Simulation summary

| Formula | Case | Method | Remark | BE(Zr 3d5/2) relative to E_vac of the surface prior to adsorption (single-line experimental calibration) [eV] |
|---|---|---|---|---|
| hydroxylated monoclinic ZrO2(-111) surface (4.5 bridging OH/nm²) | surface Zr atom (bonded to H and 6 O; 1.2 Å below the adsorbate-free surface's top heavy atom) beside intact adsorbed Si2H6, adsorbed at an areal density of 0.75/nm² | r²SCAN ΔSCF on r²SCAN+rVV10 geometries | its lab check passed, but had no case like this; its calibration, in a metal, may not carry over; a bond of the surface opens; less sure for a transition metal in a compound | 186.14 |